| crystal | space group | case | method | remark | surface energy per unit area [J/m2] |
|---|---|---|---|---|---|
| (11$\bar{2}$0)-oriented AuBa$_{2}$P surface | #166 | thickness t = 18.5 Å | r2SCAN+D3(BJ) | doubtful: it includes the strain energy of another functional's geometry | 0.71 |
| Ru2Pt3 | R-3m | (10-11) surface, 7.0 Å film | DFT (r2SCAN) | - | 2.40 |
| (010)-oriented ordered In$_{0.6}$Al$_{0.4}$P surface | #8 | thickness t = 6.1 Å | r2SCAN+D4 | - | 0.98 |
| (110)-oriented MoV surface | #227 | thickness t = 17.2 Å | DFT (PBEsol) | - | 3.00 |
| (10$\bar{1}$0)-oriented WTaN surface | #157 | thickness t = 13.5 Å | r2SCAN+D3(BJ)-ATM | - | 2.92 |
| (100)-oriented In$_{2}$PtSc surface | #139 | thickness t = 9.0 Å | hybrid DFT (HSE06) | doubtful: it includes the strain energy of another functional's geometry | 0.95 |
| (110)-oriented ZnNiCoZr surface | #216 | thickness t = 4.2 Å | DFT (r2SCAN) | - | 1.72 |
| (0001)-oriented hcp Ca surface | #194 | thickness t = 12.8 Å | OFR2 | - | 0.49 |
| (100)-oriented KHBr$_{2}$ surface | #140 | thickness t = 14.5 Å | PET-MAD-S 1.6 (machine-learned potential) | - | 0.13 |
| (11$\bar{2}$0)-oriented AlLuMgO$_{4}$ surface | #160 | thickness t = 8.4 Å | HISS | doubtful: it includes the strain energy of another functional's geometry | 1.25 |
| (10$\bar{1}$0)-oriented Pd$_{6}$Ca$_{2}$Sb$_{3}$ surface | #189 | thickness t = 19.7 Å | PET-OMat-S (machine-learned potential) | - | 0.53 |
| lapieite (NiCuSbS$_{3}$) | - | (010) surface, thickness t = 11.1 Å | r2SCAN+SOC | doubtful: it includes the strain energy of another functional's geometry | 0.65 |
| (010)-oriented Pd$_{5}$V surface | #65 | thickness t = 22.8 Å | MS-PBEl | doubtful: it includes the strain energy of another functional's geometry | 1.42 |
| (010)-oriented BiAgSrSe$_{3}$ surface | #11 | thickness t = 8.4 Å | DFT (PBEsol) | - | 0.52 |
| (100)-oriented ordered Mg$_{0.75}$Zn$_{0.25}$O surface | #44 | thickness t = 7.0 Å | vdW-DF-C09 | doubtful: it includes the strain energy of another functional's geometry | 1.48 |
| In4AlAs3Sb2 | R3m | (11-20) surface, 8.7 Å film | DFT (PBEsol) | - | 0.44 |
| (10$\bar{1}$0)-oriented Al$_{4}$PdIr$_{2}$La surface | #166 | thickness t = 4.9 Å | BLYP | doubtful: it includes the strain energy of another functional's geometry | 0.98 |
| (001)-oriented monoclinic TiNi surface | - | thickness t = 9.3 Å | EAM (force field) | - | 1.71 |
| Fe4Rh5Cu | P4/mmm | (101) surface, 5.8 Å film | DFT (r2SCAN) | - | 2.47 |
| (11$\bar{2}$0)-oriented ordered InP$_{0.75}$As$_{0.25}$ surface | #160 | thickness t = 8.4 Å | MACE-MPA-0+D3(BJ) (machine-learned potential) | - | 0.72 |
| (110)-oriented AlCoIrMg surface | #216 | thickness t = 8.4 Å | hybrid DFT (HSE06) | doubtful: it includes the strain energy of another functional's geometry | 1.04 |
| (110)-oriented Co$_{4}$WTi$_{5}$ surface | #123 | thickness t = 4.3 Å | hybrid DFT (HSE06) | doubtful: it includes the strain energy of another functional's geometry | 2.13 |
| (100)-oriented Pt$_{2}$FeTa surface | #139 | thickness t = 7.7 Å | EAM (force field) | - | 2.37 |
| (110)-oriented Al$_{2}$FeSc surface | #123 | thickness t = 6.2 Å | PET-OMat-S (machine-learned potential) | - | 1.42 |